Computed values

Calculations on a 2D sheet of iron(II) sulfide (uniaxial strain ε_yy = +1.5%, y in-plane and ⊥ shortest lattice vector) with DFT-LDA yield a work function φ of 5.06 eV. Calculations on a 2D sheet of BiSbTe3 with HSE06@PBE yield a calculated direct band gap of 1.383 eV.